SOCl2 adsorbed on the clean W(110) surface (coverage 0.88 per nm², reacted: split into S (on W), O (on W) and 2 × Cl (on W), 1 S-O and 2 S-Cl bonds opened) was studied in r2SCAN+rVV10, where its d_min(S_ads-W_surf) equals 2.39 Å, its d_min(Cl_ads-W_surf) equals 2.48 Å and its d_min(O_ads-W_surf) equals 2.02 Å.